Simulation summary

r2SCAN predicts that CrMnSbO$_{6}$ (P4$_{2}$nm, No. 102) has a computed electronic band gap of 0.61 eV.

PBE gives LaMgSb (I4/mmm) a cell volume per atom of 28.3 Å^3/atom.

r2SCAN predicts that ZnTh2TiP2N8 (C2) has a mass density of 7.33 g cm⁻³ and a crystal binding energy relative to isolated atoms of 5.75 eV per atom.

PBE gives BiYb$_{3}$N (Pm$\bar{3}$m, No. 221) a cell volume per atom of 22.9 Å^3/atom.

r²SCAN+U gives CoCs$_{3}$Cl$_{5}$ (I4/mcm, No. 140) a computed smallest direct gap of 3.67 eV.

PBE predicts that TbSF (P4/nmm) (remark: 4f levels left out) has a computed electronic band gap of 1.28 eV.

r²SCAN+rVV10 gives Bi$_{2}$PdNaCs (Cmcm, No. 63) a computed electronic band gap of 0.49 eV.

r2SCAN gives Cu$_{2}$TlLiS$_{2}$ (P4/nmm, No. 129) a net spin moment of 0.00 μB per atom.

r2SCAN predicts that Ra7Rh2O11 (I4/mmm) has a formation energy of -2.17 eV per atom.

r2SCAN predicts that NbCoAl (Cmcm) has a net spin moment of 0.60 μB per atom.

r²SCAN+rVV10 gives GaInZn$_{2}$Te$_{4}$ (Ama2, No. 40) a formation energy of -0.36 eV per atom.

HSE06 predicts that beryllium diboride (F$\bar{4}$3m, No. 216) has a computed smallest direct gap of 1.74 eV.

r2SCAN gives HgEu (Pm$\bar{3}$m, No. 221) a modulus of elasticity in shear of 22.4 GPa and a modulus of elasticity of 57 GPa.

HSE06 gives ZnMgS$_{2}$ (P$\bar{4}$m2, No. 115) a computed electronic band gap of 3.76 eV.

r2SCAN gives Y2MnSi2 (#12) a formation energy of -0.78 eV per atom.

r²SCAN+rVV10 predicts that CsSnF3 (R3m) has a computed electronic band gap of 3.49 eV.

r2SCAN gives Cd$_{3}$Au$_{4}$Tb (Im$\bar{3}$m, No. 229) a cell volume per atom of 20.2 Å^3/atom.

r²SCAN+rVV10 predicts that HgSbO$_{3}$ (P$\bar{3}$1m, No. 162) has a formation energy of -1.21 eV per atom.

HSEsol predicts that ZrBrCl (P2$_{1}$/m, No. 11) has a net spin moment of 0.00 μB per atom.

r2SCAN gives NiZr$_{2}$P$_{2}$ (P6$_{3}$/mmc, No. 194) a mismatch between the occupied Ni d states and those of Cu of 0.35 eV.

r²SCANh predicts that RbRu(CO3)2 (R-3) has a computed smallest direct gap of 1.89 eV and a mass density of 3.89 g cm⁻³.

r2SCAN predicts that Sc$_{2}$LiNaO$_{4}$ (Pmma, No. 51) has a net spin moment of 0.00 μB per atom.

r²SCANh gives KNd2CuS4 (#63) (remark: 4f levels left out) a computed smallest direct gap of 1.82 eV.

r²SCAN+D4 gives Cd(OH)Cl (P63mc) a mass density of 4.61 g cm⁻³ and an E$_{compound}$ − E$_{competing}$ phases of -32 meV per atom.

r2SCAN predicts that Li2BaRh2 (I4/mmm) has a computed electronic band gap of 0.00 eV.

r2SCAN predicts that CoFeBaGe$_{2}$ (P4/nmm, No. 129) has a net spin moment of 0.00 μB per atom.

r2SCAN gives Mo$_{6}$CaSe$_{2}$S$_{6}$ (R$\bar{3}$, No. 148) a mass density of 5.53 g cm⁻³, an E$_{compound}$ − E$_{competing}$ phases of 33 meV per atom, a crystal binding energy relative to isolated atoms of 4.85 eV per atom and a total density of states (TDOS) at E$_{F}$ of 0.46 per eV per atom.

PBE predicts that perchlorate of potash (Cmcm, No. 63) has a mass density of 2.05 g cm⁻³, an E$_{compound}$ − E$_{competing}$ phases of 32 meV per atom and a crystal binding energy relative to isolated atoms of 3.10 eV per atom. In experiments on KClO4 (Pnma), the density is 2.5 g/cm³.

PBE gives sodium bismuth disulfide (I4$_{1}$/amd, No. 141) a formation energy of -0.73 eV per atom.

PBE predicts that EuTlI$_{3}$ (Cmcm, No. 63) has a computed smallest direct gap of 0.74 eV.

PBE predicts that dicobalt boride (I4/mcm, No. 140) has a formation energy of -0.24 eV per atom.

HSE06+D3 predicts that niobium oxydibromide (C2, No. 5) has a computed electronic band gap of 1.84 eV.